According to r²SCAN+rVV10, the etch step (*O)3Si(CH3) + HF(g) + HF(g) → (*O)3SiF + CH4(g) + HF(g) (HF replacing CH3, with a second HF as the proton's relay) on a-SiO2 with Si-CH3 species at an areal density of 4.1 nm⁻² (at the Si atom initially coordinated to three O at 1.62, 1.64 and 1.67 Å and one C at 1.85 Å, breaking the 1.85 Å bond, 1.45 nm² supercell) (remark: may include the release of crowding strain; one patch of a glass that a learned potential made; one site of one small amorphous model) has a new Si-F bond length in the product of 1.58 Å. According to r²SCAN+rVV10, the etch step (*Si)2(*SiH)Si(OH) + HF(g) + H2O(g) → (*Si)(*SiH)SiF(OH) + *SiH + H2O(g) (HF breaking the Si-Si back bond, with H2O as the proton's relay) on Si(100)-(2×1), with one OH and one H on each dimer, and every OH on the same side of the row (1.18 nm² cell) has a new Si–F bond length in the product of 1.62 Å and a new Si–H bond length in the product of 1.49 Å.